Task: estimate the GGA-PBEsol result for the asymmetric 43.2° grain boundary (5 -8 4)/(-10 -2 1) (Σ35) in bcc W (remark: not checked against measurements).
Answer: grain boundary energy 2.52 J m⁻²

Q: What does LDA give for Ni at the Σ5 (310)[001] symmetric tilt grain boundary in fcc Rh (substitutional at Rh site, 1.09 solute atoms/nm²) (remark: the functionals differ on the solute's moment)?
A: The μ(Ni solute) is 0.00 μ_B.

Q: What does HSE06-D3(BJ)//r2SCAN+rVV10 give for the etch step (*Ge)2(*SiH)SiF + HF(g) + H2O(g) → (*Ge)(*SiH)SiF2 + *GeH + H2O(g) (HF breaking the Si-Ge back bond, with H2O as the proton's relay; Ge in place of two of the site's Si neighbours) on (2×1)-reconstructed Si(100) carrying one H on every dimer atom (1.18 nm² surface cell) (remark: r2SCAN+rVV10 missed its lab check on barriers; a higher saddle may lie on the way; the saddle covers only a later part of the step; the saddle covers only part of the step)?
A: The Ea,rev (from the adsorbed products) is 1.24 eV.

Q: What does RPBE give for a single copper atom on the (0001) face of ruthenium (remark: the same calculation in r2SCAN+rVV10 missed its lab check on metal adatoms)?
A: The adatom binding energy relative to the free atom (negative = bound) is -2.788 eV.

Q: What does HSE06 on r2SCAN geometries give for an O atom (bonded to 2 In and 2 Zn; 3.55 Å from the defect) at an O vacancy holding two H (charge +2; as one H on metal and a hydroxyl; the missing O was bonded to 3 In and 1 Zn; nearest metals In at 2.0 Å, In at 2.3 Å, In at 2.4 Å, Zn at 2.4 Å and Zn at 3.0 Å) in amorphous InGaZnO₄ (a-InGaZnO₄) (remark: such values missed their lab check; a learned potential made the glass)?
A: The ¹⁷O quadrupole coupling constant (C_Q) is 1.58 MHz.

Task: estimate the transition-state theory on r2SCAN+rVV10 result for the reaction O-H* + MoCl5 → O-MoCl4* + HCl at a full inhibitor layer of (tert-butyl)(dimethylamino)dimethylsilane (bound by SiMe2(tBu)(NMe2) + H* → SiC6H15* + C2H7N; 2.1 per nm²) on amorphous SiO₂ with 4.1 OH/nm² (1.45 nm² surface unit cell, gas-phase pressure of 10 Pa) (remark: not checked against measurements; one patch of a glass that a learned potential made; the slab has a lower form; with estimated vibrations).
Answer: log10 of the net rate per site in s⁻¹ at 250 °C, for this reaction in the absence of competing ones -7.4, log10 of the net rate per site in s⁻¹ at 400 °C, for this reaction in the absence of competing ones -6.1 and log10 of the net rate per site in s⁻¹ at 550 °C, for this reaction in the absence of competing ones -5.2

Q: What does PW6B95-D3(BJ)//ωB97X-D3(BJ) give for the reactant complex of the gas-phase ligand exchange Al(CH3CH(CH3)O)(CH3)2 + BH3 → AlH(CH3CH(CH3)O)(CH3) + BH2CH3 (singlet state) (remark: not checked against measurements)?
A: The H(298 K) − ΣH(free reactants, 298 K) is -160.3 kJ/mol.

Task: estimate the r2SCAN + Landauer transport result for the bcc Mo(110)/O/bcc Mo(110) junction with 14.2 O atoms per nm² (stacking from bottom to top, close-packed rows parallel) (remark: this method missed its lab check on sharp joins of pure metals; an idealized interface).
Answer: RA 4.02 fΩ m², ⟨R⟩, average electron reflection probability 82.3 % and specific Landauer conductance (per unit area) 0.2048 ×10¹⁵ S/m²

Q: What does ωB97X-D3(BJ) give for the gas-phase protolysis AlF3 + H2O2 → Al(OOH)F2 + HF?
A: The new Al–O bond length in the first product is 1.76 Å, the BO_Mayer(Al–O) of the new bond in product 1 is 1.42, the Hirshfeld partial charge on the Al atom of the first product is 0.72 e, the r_H–F (new bond in product 2) is 0.93 Å and the Mayer bond index for the H-F bond formed in the second product is 0.97.

Task: estimate the GGA-PBEsol result for a 2-atom Sn cluster on TiN(111), with a full layer of NH in the places of the next N (lowest form found, unreacted with the surface) (remark: the same calculation in r2SCAN+rVV10 missed its lab check; the program warned about an electronic state; an idealized termination).
Answer: per-atom atomization energy of the supported cluster, to free atoms and the bare surface 2.57 eV

Q: What does LAK on r2SCAN geometries give for a Zn atom (bonded to 4 O; 3.68 Å from the defect) at an O vacancy (charge 0; the missing O was bonded to 2 In, 1 Ga and 1 Zn; nearest metals Ga at 1.8 Å, In at 2.1 Å, In at 2.1 Å, Zn at 2.5 Å and Ga at 3.5 Å) in amorphous 5:1:3 indium-gallium-zinc oxide (remark: such values missed their lab check; a learned potential made the glass; the sign means little, as η is near 1)?
A: The ⁶⁷Zn NMR quadrupolar coupling parameter C_Q is 16.8 MHz.

Task: estimate the r2SCAN+rVV10 result for a free-standing (011) slab of monoclinic (P21/c) HfO₂ with 16 cation layers (clean slab) (remark: not checked against measurements).
Answer: d_7,8 (cation layers numbered from the surface, mean of both surfaces) 1.522 Å and d_8,9 (cation layers numbered from the surface, mean of both surfaces) 2.140 Å